Calculated properties

Sb4Te5Se, ultrathin sheet by GGA-PBEsol => energy of mixing from Sb2Se3 and Sb2Te3 as such sheets -2.549 meV/atom